Calculations on the ligand-exchange reaction SiHCl3 + Si(CH3)3[N(CH3)2] → SiHCl2N(CH3)2 + SiCl(CH3)3 in the gas phase with PW6B95-D3(BJ)//ωB97X-D3(BJ) (remark: not checked against measurements) yield a reaction enthalpy at 298 K of -42.2 kJ/mol.
With PW6B95-D3(BJ)//ωB97X-D3(BJ), we obtain for the gas-phase protolysis Cu(dmap)2 + HCOOH → Cu(HCOO)(dmap) + Hdmap (Hdmap: 1-dimethylamino-2-propanol, dmap: 1-dimethylamino-2-propoxide) (remark: the same calculation in ωB97M-V missed its lab check on transition metals' reaction enthalpies) a reaction enthalpy at 298 K of 6.2 kJ/mol.
Calculations on the gas-phase protolysis TiCpCl3 + HI → TiCpCl2I + HCl with ωB97M-V//ωB97X-D3(BJ) (remark: this method missed its lab check on transition metals' reaction enthalpies) yield a reaction enthalpy at 298 K of 10.0 kJ/mol, a Gibbs energy of reaction at 100 °C and 1 bar of 12.6 kJ/mol, a Gibbs energy of reaction at 200 °C and 1 bar of 13.6 kJ/mol, a Gibbs energy of reaction at 300 °C and 1 bar of 14.6 kJ/mol and a Gibbs energy of reaction at 400 °C and 1 bar of 15.6 kJ/mol.
With PBE0-D3(BJ)//ωB97X-D3(BJ), we obtain for the ligand-exchange pathway from Rh(CH2CHCH2)(CO)2 + Ga(CH3)3 to Rh(CH3)(CO)2 + Ga(CH2CHCH2)(CH3)2 in the gas phase (remark: not checked against measurements) a reaction enthalpy at 298 K of 160.1 kJ/mol.
With PBE0-D3(BJ)//ωB97X-D3(BJ), we obtain for the gas-phase abstraction SiH(N(CH3)2)3 + O → Si(N(CH3)2)3 + OH a reaction enthalpy at 298 K of -48.1 kJ/mol.
Calculations on the gas-phase oxidative addition Ru(CH3)Cp(CO) + CH3OH → RuH(CH3O)(CH3)Cp(CO) with r2SCAN-D4//ωB97X-D3(BJ) (remark: the same calculation in ωB97M-V missed its lab check on transition metals' reaction enthalpies; the path may end in a higher isomer of the product) yield a reaction enthalpy at 298 K of -26.6 kJ/mol.
Calculations on the gas-phase abstraction W(CH3)6 + H → W(CH2)(CH3)5 + H2 with PBE0-D3(BJ)//ωB97X-D3(BJ) (remark: the same calculation in ωB97M-V missed its lab check on transition metals' reaction enthalpies; a species has a lower, rearranged form) yield a reaction enthalpy at 298 K of -24.1 kJ/mol.
Calculations on the ligand-exchange pathway from Ga(CH3)3 + SiF4 to Ga(CH3)2F + SiF3CH3 in the gas phase with r2SCAN-D4//ωB97X-D3(BJ) (remark: not checked against measurements) yield a reaction enthalpy at 298 K of -3.3 kJ/mol.
With PW6B95-D3(BJ)//ωB97X-D3(BJ), we obtain for gas-phase protolytic ligand exchange between RhCl(PF3)2 and HN(CH3)2 forming Rh(N(CH3)2)(PF3)2 and HCl (remark: the same calculation in ωB97M-V missed its lab check on transition metals' reaction enthalpies) a reaction enthalpy at 298 K of 66.8 kJ/mol.
With r2SCAN-D4//ωB97X-D3(BJ), we obtain for gas-phase protolytic ligand exchange between Ti(CH3)Cl3 and (CH3)2NNH2 forming Ti(CH3N(CH3)NH)(CH3)Cl2 and HCl (remark: the same calculation in ωB97M-V missed its lab check on transition metals' reaction enthalpies) a reaction enthalpy at 298 K of 20.5 kJ/mol.
With PW6B95-D3(BJ)//ωB97X-D3(BJ), we obtain for the gas-phase oxidative addition Mo(EtCp)2 + H2 → MoH2(EtCp)2 (remark: the same calculation in ωB97M-V missed its lab check on transition metals' reaction enthalpies) a reaction enthalpy at 298 K of -111.5 kJ/mol.
With PBE0-D3(BJ)//ωB97X-D3(BJ), we obtain for the gas-phase reaction between Al(C2H5)3 and atomic O yielding Al(CH3CH)(C2H5)2 and OH by abstraction a reaction enthalpy at 298 K of -50.1 kJ/mol.
With PBE0-D3(BJ)//ωB97X-D3(BJ) (ωB97X-V for some structures), we obtain for the gas-phase reaction Ru(cymene) + Si(OH)4 → RuH(OSi(OH)3)(cymene) (second reactant: a molecular model of a silanol, in a model with no Si-H; surface modeled: silica; cymene: p-cymene) (remark: not checked against measurements; the new group bends back onto the metal, which a surface may not allow) a reaction enthalpy at 298 K of -192.9 kJ/mol.
Calculations on the reaction of Sn(CH3)4 with HCl to form Sn(CH3)3Cl and CH4 in the gas phase with PW6B95-D3(BJ)//ωB97X-D3(BJ) yield a reaction enthalpy at 298 K of -135.9 kJ/mol.
Calculations on Ta(CH3)3Cl2 + Si2H6 → Ta(SiH3)(CH3)2Cl2 + SiH3CH3 (silylation, gas phase) with PBE0-D3(BJ)//ωB97X-D3(BJ) (remark: not checked against measurements) yield a reaction enthalpy at 298 K of -2.6 kJ/mol.
With PBE0-D3(BJ)//ωB97X-D3(BJ), we obtain for the gas-phase abstraction Al(CH3CH(CH3)O)(CH3)2 + H → Al(CH3CH(CH3)O)(CH2)(CH3) + H2 a reaction enthalpy at 298 K of -12.5 kJ/mol.
Calculations on ligand exchange between Ir(CH2CHCH2)(CO)3 and SiH3N(CH3)2 to give Ir(N(CH3)2)(CO)3 and SiH3CH2CHCH2 in the gas phase with r2SCAN-D4//ωB97X-D3(BJ) (remark: not checked against measurements) yield a reaction enthalpy at 298 K of 71.6 kJ/mol.
With ωB97M-V//ωB97X-D3(BJ), we obtain for the gas-phase protolysis Pt(CH3)3Cp + N2H4 → Pt(NH2NH)(CH3)2Cp + CH4 (remark: this method missed its lab check on transition metals' reaction enthalpies) a reaction enthalpy at 298 K of 5.4 kJ/mol, a Gibbs energy of reaction at 100 °C and 1 bar of 18.3 kJ/mol, a Gibbs energy of reaction at 200 °C and 1 bar of 21.5 kJ/mol, a Gibbs energy of reaction at 300 °C and 1 bar of 24.6 kJ/mol and a Gibbs energy of reaction at 400 °C and 1 bar of 27.7 kJ/mol.
With PBE0-D3(BJ)//ωB97X-D3(BJ), we obtain for the homogeneous gas reaction SnCl4 + SiHCl → Sn(SiHCl2)Cl3 (bond insertion) a reaction enthalpy at 298 K of -251.0 kJ/mol.
Calculations on the ligand-exchange pathway from TaHCl4 + BH3 to TaH2Cl3 + BH2Cl in the gas phase with CCSD(T)//ωB97X-D3(BJ) (remark: not checked against measurements) yield a reaction enthalpy at 298 K of 47.8 kJ/mol.
Calculations on the ligand-exchange pathway from TiBr4 + GeH4 to TiHBr3 + GeH3Br in the gas phase with PW6B95-D3(BJ)//ωB97X-D3(BJ) (remark: not checked against measurements) yield a reaction enthalpy at 298 K of 103.6 kJ/mol.
With PW6B95-D3(BJ)//ωB97X-D3(BJ), we obtain for the abstraction reaction GeH4 + CF3 → GeH3 + CHF3 in the gas phase a reaction enthalpy at 298 K of -80.7 kJ/mol.
With PBE0-D3(BJ)//ωB97X-D3(BJ), we obtain for the gas-phase protolysis Ti(CH3)2Cp2 + HCOOH → Ti(HCOO)(CH3)2Cp + CpH (remark: the same calculation in ωB97M-V missed its lab check on transition metals' reaction enthalpies) a reaction enthalpy at 298 K of 1.3 kJ/mol.
With PW6B95-D3(BJ)//ωB97X-D3(BJ), we obtain for the gas-phase protolysis WCl6 + (CH3)3CNH2 → W((CH3)3CNH)Cl5 + HCl (remark: the same calculation in ωB97M-V missed its lab check on transition metals' reaction enthalpies) a reaction enthalpy at 298 K of -9.7 kJ/mol.
Calculations on the ligand-exchange pathway from MoI4 + SiCl4 to MoClI3 + SiCl3I in the gas phase with PW6B95-D3(BJ)//ωB97X-D3(BJ) (remark: not checked against measurements) yield a reaction enthalpy at 298 K of 29.6 kJ/mol.
Calculations on ligand exchange between MoF5 and SiH3N(CH3)2 to give Mo(N(CH3)2)F4 and SiH3F in the gas phase with r2SCAN-D4//ωB97X-D3(BJ) (remark: not checked against measurements) yield a reaction enthalpy at 298 K of -128.3 kJ/mol.
With CCSD(T)//ωB97X-D3(BJ), we obtain for the reaction of PtF6 with HCl to form PtClF5 and HF in the gas phase (remark: the same calculation in ωB97M-V missed its lab check on transition metals' reaction enthalpies; strong spin-orbit coupling is left out) a reaction enthalpy at 298 K of -81.6 kJ/mol.
With ωB97M-V//ωB97X-D3(BJ), we obtain for the gas-phase oxidative addition Rh(EtCp)(CO) + HBr → RhH(EtCp)Br(CO) (remark: this method missed its lab check on transition metals' reaction enthalpies) a reaction enthalpy at 298 K of -192.2 kJ/mol, a Gibbs energy of reaction at 100 °C and 1 bar of -132.1 kJ/mol, a Gibbs energy of reaction at 200 °C and 1 bar of -115.5 kJ/mol, a Gibbs energy of reaction at 300 °C and 1 bar of -98.9 kJ/mol and a Gibbs energy of reaction at 400 °C and 1 bar of -82.3 kJ/mol.
Calculations on the gas-phase silylation Ir(acac)(cod) + SiH2Cl2 → Ir(SiHCl2)(cod) + Hacac (Hacac: acetylacetone (enol), acac: acetylacetonate, cod: 1,5-cyclooctadiene) with PW6B95-D3(BJ)//ωB97X-D3(BJ) (remark: not checked against measurements; an atom bridges the metal and another atom in the product) yield a reaction enthalpy at 298 K of 92.6 kJ/mol.
With r2SCAN-D4//ωB97X-D3(BJ), we obtain for the gas-phase ligand exchange ScCp2Cl + AlCl3 → ScCpCl2 + AlCpCl2 (remark: not checked against measurements) a reaction enthalpy at 298 K of 49.1 kJ/mol.
Calculations on the reaction of Sn(OH)2Cl2 with H2O to form Sn(OH)3Cl and HCl in the gas phase with PBE0-D3(BJ)//ωB97X-D3(BJ) yield a reaction enthalpy at 298 K of 60.3 kJ/mol.
With PBE0-D3(BJ)//ωB97X-D3(BJ), we obtain for the gas-phase protolysis of the antimony complex Sb(N(CH3)2)3 by HCl to give Sb(N(CH3)2)2Cl + HN(CH3)2 a reaction enthalpy at 298 K of -85.5 kJ/mol.